Computed values

When rhombohedral PbMnC2O6 in R-3m is calculated with optB88-vdW (remark: doubtful), the direction-averaged hole mass m_h (harmonic mean) is 1.669 mₑ. When monoclinic Y2LaScS6 in C2/m is calculated with HSE06, the computed lowest direct band-gap energy E_dir is 2.043 eV. We ran GGA-PBEsol on orthorhombic Ir2PtNiSi4 in Amm2 (on the lattice of Co2PtNiSi4) and found that its average DOS within approximately ±0.2 eV of the Fermi level is 0.319 states/eV per atom. When trigonal ZrPt4Se8Te2 in P3m1 (on the lattice of VPt4Se8Te2) is calculated with PBEsol+SOC, the average DOS within approximately ±0.4 eV of the Fermi level is 0.332 states/eV per atom.